Task: estimate the GW (G0W0 from r²SCAN) result for calcium metatantalate (CaTa2O6) [C2/m].
Answer: computed largest gap near EF 6.525 eV and computed ε(lowest unoccupied) − ε(highest occupied) 6.525 eV
In the lab, CaTa2O6 (phase not stated) shows a band gap of 4.0 eV.

Task: estimate the DD-r²SCANH result for Ga6PAs5 [P-4m2].
Answer: computed largest gap near EF 1.452 eV and computed ε(lowest unoccupied) − ε(highest occupied) 1.452 eV